DFT-r2SCAN predicts that wurtzite AlN co-doped with Ga (4.17% of cation sites) and Lu (4.17% of cation sites) (zero stress, one Al₄₄Ga₂Lu₂N₄₈ special quasirandom structure (SQS)) (remark: the same calculation in r2SCAN+rVV10 missed its lab check) has an electromechanical coupling factor kt² of 6.8 %. transition-state theory on HSE06-D3(BJ)//r²SCAN+rVV10 predicts that the reaction O-[C4H12NSi]* + HfCl4 → O-HfCl3* + [C4H12NSi]Cl* at a full inhibitor layer of (dimethylamino)trimethylsilane (bound by SiMe3(NMe2) → SiC4H12N* + CH3*; 0.9 per nm²) on bare amorphous Al2O3 (1.11 nm² cell, gas at 10 Pa) (remark: not checked against measurements; from a constrained structure, not a true saddle; one patch of a glass that a learned potential made; with estimated vibrations) has a log k (base 10, k in s⁻¹) for the surface reaction from the adsorbed state at 250 °C of -11.6. r²SCAN-D4//ωB97X-D3(BJ) gives the gas-phase dissociative ionization e⁻ + SeEtF → SeEt + F⁺ + 2 e⁻ (remark: not checked against measurements) a 0 K thermochemical limit for the reaction of 21.00 eV. r²SCAN+rVV10 gives HCHO adsorbed on hydroxylated monoclinic HfO2(-111), with 2.3 terminal OH and 2.3 bridging OH per nm² (coverage 0.76 per nm², intact) (remark: a bond of the surface opens) a net Bader charge of the adsorbate of -0.14 e and an adsorption-induced change in vacuum level, ΔE_vac of 0.06 eV. PBE0-D3(BJ)/SMD//B3LYP-D4 gives the aqueous cleavage of the Ta-O bond of TaO(OH)2-OTaO(OH)2 (a cluster model of Ta2O5) by acid hydrolysis with H3O⁺ (3 further explicit waters, etchant at 1 mol/L, hydrolysis) (remark: this method missed its lab check; includes the metal's uptake of water; the metal may hold too few waters; forms with a further bridge, which can be much lower, were left out) a ΔG of the reactant complex vs. separated reactants (25 °C) of -61.4 kJ mol⁻¹, a free energy barrier to Ta–O bond breaking measured from the isolated reactants at 25 °C of 10.2 kJ mol⁻¹ and a Gibbs free energy of the product complex relative to the separated reactants at 25 °C of -0.1 kJ mol⁻¹. PBEsol on rescaled r²SCAN geometries gives one Cl atom captured by the N monovacancy in ZrN in Fm3̄m (Cl coordination: 6 Zr + 12 N, vacancy E_f included, Cl ref.: HCl with H₂ evolved, N ref.: pure element) (remark: not checked against measurements) a solution energy E_sol excluding zero-point energy of 5.03 eV and a ΔE_sol (with r2SCAN ZPE correction) of 5.04 eV. rev-vdW-DF2 gives CH₃CH₂I(a) → CH₂CH₂I(a) + H(a) on the Ru(0001) facet (remark: the saddle is mainly another motion than the bond's breaking; a reactant or product has no intact minimum; further bonds break past the saddle) a length of the breaking C-H bond in the transition state of 1.17 angstrom, a modulus of the imaginary harmonic frequency of the transition structure on a rigid slab of 97 1/cm, a net Bader charge of the adsorbate at the transition state of 0.02 e and a ΔZPE‡ (forward) of -0.09 eV. rev-vdW-DF2 predicts that CHCHCHCCCHO adsorbed on the Ir(211) surface has a net Bader charge of the adsorbate of -0.70 e, a work function change upon adsorption at one adsorbate per 1.09 nm² of -0.97 eV and a highest-frequency harmonic mode of the adsorbate of 3086 1/cm. RPBE-D3//r²SCAN+rVV10 gives Ru(EtCp)2 adsorbed on hydroxylated bixbyite Y2O3(111), with 3.1 bridging OH per nm² (adsorbed as the whole molecule, 0.52 per square nanometre) (remark: not checked against measurements) an adsorption energy E_ads (negative = exothermic) of -1.12 eV. ωB97M-V//ωB97X-D3(BJ) predicts that gaseous ZnEt2(OMe2) (name: (dimethyl ether)diethylzinc) (remark: more diffuse functions might bind the anion more; the ion is at best metastable) has a Zn-centred 4s character of the orbital holding the additional electron in the fragmented anion of 28 %, a C-centred 2p character of the orbital holding the additional electron in the fragmented anion of 13 %, a C-centred 2s character of the orbital holding the additional electron in the fragmented anion of 7 %, an excess-electron orbital weight outside the occupied shells of the isolated atoms (dissociated anion) of 48 % and a root-mean-square radius of the orbital occupied by the excess electron in the dissociated anion of 3.0 angstrom. DFT-r2SCAN gives Zn-site Ge with added H close to the a-HfO₂/a-InGaZn₄O₇ interface (a-InGaZn₄O₇ side of interface 1, d = 2.3 Å) (remark: one site in one model; not checked against measurements) a passivation reaction energy referenced to H₂ molecules, with the Fermi level at mid-gap of amorphous InGaZn₄O₇ (negative = exothermic) of -1.64 eV. DFT-HSE06 gives oxygen vacancy near the a-HfO₂/a-InGaZnO₄ interface (mixed Ga/Hf/Zn coordination (1/2/1), 0.8 Å inside a-HfO₂ from interface 1) (remark: one site in one model; one charge is only metastable; a nearby site is lower; a lower state of another sort isn't counted; includes a wider rearrangement of the stack; not converged with the cell's size; a lower structure may be missing; this method missed its lab check) a thermodynamic transition level ε(+2/+1) relative to the valence band maximum of amorphous InGaZnO₄ of 4.55 eV, an EC − Et (+2/+1, a-InGaZnO₄) of -1.92 eV, a thermodynamic transition level ε(+2/+1) relative to the valence band maximum of amorphous HfO₂ of 4.26 eV, an EC − Et (+2/+1, a-HfO₂) of 1.29 eV, a thermodynamic transition level ε(+2/0) relative to the valence band maximum of amorphous InGaZnO₄ of 3.90 eV and an EC − Et (+2/0, a-InGaZnO₄) of -1.28 eV.